compound; case; method; Wiberg bond order from Ba to the ligand's OH; Wiberg bond index between barium and the aqua ligand
[Ba(H3SiO4)(H2O)7]⁺ in aqueous solution; "dodecahedral, singlet, ligand bound by 1 OH, protonated at O ×2 and coordinated O; ligand, in any protonation state: silicate"; ωB97M-V/SMD//B3LYP-D4 with no outer waters; 0.03; 0.04